Simulation summary

compound & symmetry & functional & elastic constant (C11) [GPa] & elastic constant (C12) [GPa] & elastic constant (C13) [GPa] & elastic constant (C22) [GPa] & elastic constant (C23) [GPa] & elastic constant (C33) [GPa] \\
\hline
Ca₂LaNi₄Ga₂ & C2/m, No. 12 & r2SCAN meta-GGA & 101 & 47.0 & 53.3 & 143 & 60.0 & 116 \\